Simulation summary

compound; symmetry; theory; remark; polycrystalline transverse sound velocity [km s⁻¹]; θ_D from elastic constants [K]
LiCu2Ag2Zn4; Immm; SevenNet-0 (machine-learned potential); -; 1.329; 183.2
monoclinic SnSi2N4; P21/m, #11; MACE-MPA-0 (machine-learned potential); -; 3.747; 538.1
orthorhombic Hf3Ir3Co3Al2In; Imm2, #44; SevenNet-0 (machine-learned potential); -; 1.324; 180.1
monoclinic ordered Ti4Al0.5Ga2.5; C2/m, #12; SevenNet-0 (machine-learned potential); -; 2.821; 370.3
triclinic Li6P2Te3Se5; P1, #1; PET-OMat-S (machine-learned potential); -; 1.621; 182.3
orthorhombic Mg3HgTe2Se2; Cmm2, #35; PET-OMat-S (machine-learned potential); -; 1.747; 185.2
orthorhombic Mg2Co4AsP3; Amm2, #38; MACE-MPA-0 (machine-learned potential); -; 2.556; 361.8
triclinic Mg2Cd4SSe5; P1, #1; SevenNet-0 (machine-learned potential); -; 1.809; 198.8
orthorhombic Zr3Ti5Au2Ag2; Imm2, #44; PET-OMat-S (machine-learned potential); -; 2.251; 282.1
monoclinic Sr4Cd2BiSb3; Cm, #8; MACE-MPA-0 (machine-learned potential); -; 1.653; 168.6
monoclinic Ti8CoNi3; C2/m, #12; EAM (force field); -; 2.539; 342.4
orthorhombic Y4BS3; Cmmm, #65; PBEsol; -; 3.631; 440.2
monoclinic CrCo4Rh4; Cm, #8; MACE-MPA-0 (machine-learned potential); -; 3.379; 480.2
monoclinic HfZrTiNi4As3P; Pm, #6; SevenNet-0 (machine-learned potential); -; 2.257; 304.0
orthorhombic La4CoBiSb; Amm2, #38; SevenNet-0 (machine-learned potential); -; 1.180; 127.6
orthorhombic Ta3CuAu2Zn6; Cmmm, #65; r2SCAN; -; 2.133; 287.5
monoclinic FrRbK2Br2Cl2; P2/m, #10; PBEsol; -; 1.469; 145.9
monoclinic Ti10PdPt; C2/m, #12; r2SCAN; -; 2.547; 335.7
trigonal Mn3Rh2Pt; P-3m1, #164; r2SCAN; -; 2.762; 379.1
tetragonal HfSc2MnRu2; I4/mmm, #139; MACE-MPA-0 (machine-learned potential); -; 2.669; 343.6
triclinic Zr4CoRu3Si4; P-1, #2; SevenNet-l3i5 (machine-learned potential); doubtful: it relaxed to a cell whose proportions differ from the given one's by over 8%; 2.795; 371.2
Y2TaNb3Ge4; C222; PET-OMAD-S (machine-learned potential); -; 2.084; 262.0
monoclinic LuSc3C3; Cc, #9; HSE06; -; 3.326; 456.9
monoclinic Ta4V4Ga3Ge; P2/m, #10; PET-OMat-S (machine-learned potential); -; 2.860; 381.9